Simulation summary

Task: estimate the DFT-LDA result for Cu3KRb2Sb2 (R-3m).
Answer: optical absorption threshold at 10 per micron 1.714 eV, reflectance at 589 nm 40.20 %, refractive index at 589 nm 3.846, extinction coefficient k at 589 nm 1.498, refractive index at 193 nm 0.771 and extinction coefficient k at 193 nm 1.319

Task: estimate the r2SCAN meta-GGA result for HfGeO4 (C2/m) (lattice fixed to that of TiGeO4).
Answer: optical absorption threshold at 10 per micron 5.436 eV, reflectance at 589 nm 10.93 %, refractive index at 589 nm 1.988, extinction coefficient k at 589 nm 0.000, refractive index at 193 nm 2.469 and extinction coefficient k at 193 nm 0.372

Task: estimate the AK13 result for GeF4 (I-43m) (at 2 GPa).
Answer: optical absorption threshold at 10 per micron 7.874 eV, reflectance at 589 nm 2.212 %, refractive index at 589 nm 1.349, extinction coefficient k at 589 nm 0.000, refractive index at 193 nm 1.446 and extinction coefficient k at 193 nm 0.000

Q: What does DFT (PBEsol) give for ordered Si1.5Ge0.5C3 (Cm) (uniaxial [100] strain of +2.4%)?
A: The optical absorption threshold at 10 per micron is 3.317 eV, the reflectance at 589 nm is 26.52 %, the refractive index at 589 nm is 3.123, the extinction coefficient k at 589 nm is 0.046, the refractive index at 193 nm is 3.521 and the extinction coefficient k at 193 nm is 2.295.